1. bare W(110), reaction Hf(NMe2)4 → C8H23HfN4* + H* (by C-H scission; Hf(NMe2)4 = tetrakis(dimethylamido)hafnium) at a full inhibitor layer of isopropanol (bound by iPrOH → C3H7O* + ½ H2; 4.0 per nm²), less one molecule per cell,, 1.48 nm² cell: optB88-vdW//r2SCAN+rVV10 (remark: not checked against measurements; from a constrained structure, not a true saddle) transition-state energy (relative to the separated reactants) 0.19 eV, activation barrier (from the adsorbed state) 1.06 eV, shift of the transition-state energy by the inhibitor (inhibited less uninhibited surface, each at its best site) 3.11 eV